{"formula": "monoclinic La2C2As4ClF", "sg": "Pm, monoclinic", "xc": "DFT (r2SCAN)", "electron effective mass m* [m_e]": 0.53}
{"formula": "NbCo2Ir", "sg": "Fm-3m", "xc": "WC", "calculated electronic band gap [eV]": 0.00}
{"formula": "monoclinic AlRuO4", "sg": "P21/c, monoclinic", "xc": "DFT (r2SCAN)", "net magnetic moment μ [μ_B/atom]": 0.46}
{"formula": "monoclinic Al7P6Sb", "sg": "Cm, monoclinic", "case": "P = 2 GPa", "xc": "DFT (PBEsol)", "volume [Å3/atom]": 21.0}
{"formula": "Zr2Nb2CN3", "sg": "Imm2", "xc": "DFT (PBEsol)", "volume [Å3/atom]": 11.7}
{"formula": "rhombohedral Sn4CuNi2", "sg": "R-3m, rhombohedral", "case": "fixed Ni2AuSn4 cell", "xc": "DFT (PBEsol)", "density of states within about 0.2 eV of the Fermi energy [states/eV per atom]": 0.400}
{"formula": "Sr2Pt3AuGa4", "sg": "P-4m2", "case": "+2% biaxial strain in the (001) plane, other dimensions held", "xc": "DFT (r2SCAN)", "mean nearest-neighbour distance [Å]": 2.737, "minimum distance from Pt to its nearest neighbors [Å]": 2.547, "maximum distance from Pt to its first-shell neighbors [Å]": 2.608}
{"formula": "monoclinic Al3In3S2Te4", "sg": "Cm, monoclinic", "xc": "MACE-MPA-0+D3(BJ) (machine-learned potential)", "Voigt–Reuss–Hill shear modulus [GPa]": 11.08, "Hill-averaged Young's modulus [GPa]": 28.13, "ν (Hill average)": 0.270}
{"formula": "monoclinic SnAg2SbSe4", "sg": "P2/m, monoclinic", "case": "(001) plane strained biaxially by -2.4%", "xc": "DFT (PBEsol)", "calculated electronic band gap [eV]": 0.00}
{"formula": "orthorhombic HfSi2O6", "sg": "C222, orthorhombic", "case": "P = 20 GPa", "xc": "mBJ", "m_h* (harmonic average over directions) [m_e]": 1.371}
{"formula": "cubic Co7Mn", "sg": "Fm-3m, cubic", "case": "(001) plane strained biaxially by +2%", "xc": "PBEsol+DMFT", "largest lasting magnetic moment of any d shell in the paramagnetic regime [Bohr magnetons]": 2.346, "largest instantaneous d-electron local moment [Bohr magnetons]": 2.907}
{"formula": "orthorhombic RhTa", "sg": "Pnma, orthorhombic", "xc": "DFT (PBEsol)", "volume [Å3/atom]": 15.5}